Simulation summary

MS2 gives FeMo$_{2}$Mn (space group F$\bar{4}$3m) (remark: doubtful) a density of states within about 0.2 eV of the Fermi energy of 0.946 states/eV per atom, a mean Fermi speed of 2.527 10⁵ m/s, an electron spin polarization in an energy window around E$_{F}$ of 57.63 % and a maximum atom-resolved spin moment of 2.849 μ_B.